compound  symmetry  system  theory  result
EuCu4Al8  #139  151Eu Mössbauer effect  r²SCAN  Eu isomer shift relative to EuF3 -7.0 mm/s; Eu quadrupole coupling constant 2.22 mm/s; Eu-site Vzz 1.77 ×10²¹ V/m²; EFG asymmetry parameter η at the Eu site 0.00
Fr2EuH4  I4/mmm  151Eu Mössbauer spectrum  r2SCAN+rVV10  Eu isomer shift relative to EuF3 -10.3 mm/s; Eu quadrupole coupling constant -1.87 mm/s; Eu-site Vzz -1.49 ×10²¹ V/m²; EFG asymmetry parameter η at the Eu site 0.00
SrEuI4  P2/m  151Eu Mössbauer spectrum  r2SCAN+rVV10  Eu isomer shift relative to EuF3 -13.5 mm/s; Eu quadrupole coupling constant 2.59 mm/s; Eu-site Vzz 2.06 ×10²¹ V/m²; EFG asymmetry parameter η at the Eu site 0.02
EuICl  #62  151Eu Mössbauer effect  r2SCAN+rVV10  Eu isomer shift relative to EuF3 -14.5 mm/s; Eu quadrupole coupling constant 3.50 mm/s; Eu-site Vzz 2.79 ×10²¹ V/m²; EFG asymmetry parameter η at the Eu site 0.11
EuIrGe2  #63  151Eu Mössbauer effect  r²SCAN  Eu isomer shift relative to EuF3 -9.1 mm/s; Eu quadrupole coupling constant 6.35 mm/s; Eu-site Vzz 5.05 ×10²¹ V/m²; EFG asymmetry parameter η at the Eu site 0.17
EuNiIO6  P312  151Eu Mössbauer spectrum  r²SCAN  Eu isomer shift relative to EuF3 -1.8 mm/s
LaEuGa3O7  #35  151Eu Mössbauer effect  r²SCAN  Eu isomer shift relative to EuF3 -12.8 mm/s; Eu quadrupole coupling constant -22.34 mm/s; Eu-site Vzz -17.8 ×10²¹ V/m²; EFG asymmetry parameter η at the Eu site 0.24
Ca3EuV4O12  #6  151Eu Mössbauer effect  r²SCAN  Eu isomer shift relative to EuF3 -5.2 mm/s
Eu2TeI2  #166  151Eu Mössbauer effect  r2SCAN+rVV10  Eu isomer shift relative to EuF3 -12.7 mm/s; Eu quadrupole coupling constant 0.64 mm/s; Eu-site Vzz 0.51 ×10²¹ V/m²; EFG asymmetry parameter η at the Eu site 0.00
EuB6  #221  151Eu Mössbauer effect  r²SCAN  Eu isomer shift relative to EuF3 -11.4 mm/s; Eu quadrupole coupling constant -0.07 mm/s
EuPb3  #221  151Eu Mössbauer effect  r²SCAN  Eu isomer shift relative to EuF3 -10.0 mm/s; Eu quadrupole coupling constant -0.17 mm/s
Eu2MgSi2O7  #113  151Eu Mössbauer effect  r²SCAN  Eu isomer shift relative to EuF3 -14.3 mm/s; Eu quadrupole coupling constant -15.30 mm/s; Eu-site Vzz -12.2 ×10²¹ V/m²; EFG asymmetry parameter η at the Eu site 0.05
Ca2EuCu2O4Cl2  I4/mmm  151Eu Mössbauer spectrum  r²SCAN  Eu isomer shift relative to EuF3 -5.2 mm/s
LiEu(SO4)2  #118  151Eu Mössbauer effect  r²SCAN  Eu isomer shift relative to EuF3 -1.5 mm/s
Na3Sr2EuBiP2  #38  151Eu Mössbauer effect  r2SCAN+rVV10  Eu isomer shift relative to EuF3 -11.4 mm/s; Eu quadrupole coupling constant 18.03 mm/s; Eu-site Vzz 14.3 ×10²¹ V/m²; EFG asymmetry parameter η at the Eu site 0.08
Na4EuGe2S6  #5  151Eu Mössbauer effect  r²SCAN  Eu isomer shift relative to EuF3 -12.1 mm/s; Eu quadrupole coupling constant -6.42 mm/s; Eu-site Vzz -5.11 ×10²¹ V/m²; EFG asymmetry parameter η at the Eu site 0.04
EuAcPd4  #216  151Eu Mössbauer effect  r²SCAN  Eu isomer shift relative to EuF3 -6.1 mm/s; Eu quadrupole coupling constant 0.00 mm/s
EuAg2Te2  P-3m1  151Eu Mössbauer spectrum  r2SCAN+rVV10  Eu isomer shift relative to EuF3 -12.5 mm/s; Eu quadrupole coupling constant 1.29 mm/s; Eu-site Vzz 1.03 ×10²¹ V/m²; EFG asymmetry parameter η at the Eu site 0.00
Fr2LiEuCl6  #225  151Eu Mössbauer effect  r2SCAN+rVV10  Eu isomer shift relative to EuF3 0.4 mm/s
BaEuFe2O5  #123  151Eu Mössbauer effect  r²SCAN  Eu isomer shift relative to EuF3 -5.1 mm/s
PbEu(OH)2Br2  #8  151Eu Mössbauer effect  r²SCAN  Eu isomer shift relative to EuF3 -13.4 mm/s; Eu quadrupole coupling constant 14.89 mm/s; Eu-site Vzz 11.8 ×10²¹ V/m²; EFG asymmetry parameter η at the Eu site 0.62
EuMoO4  #88  151Eu Mössbauer effect  r²SCAN  Eu isomer shift relative to EuF3 -10.0 mm/s; Eu quadrupole coupling constant -7.78 mm/s; Eu-site Vzz -6.19 ×10²¹ V/m²; EFG asymmetry parameter η at the Eu site 0.00
Eu2MgReO6  #14  151Eu Mössbauer effect  r²SCAN  Eu isomer shift relative to EuF3 -7.5 mm/s
EuAl4S7  #31  151Eu Mössbauer effect  r²SCAN  Eu isomer shift relative to EuF3 -14.9 mm/s; Eu quadrupole coupling constant -8.38 mm/s; Eu-site Vzz -6.67 ×10²¹ V/m²; EFG asymmetry parameter η at the Eu site 0.03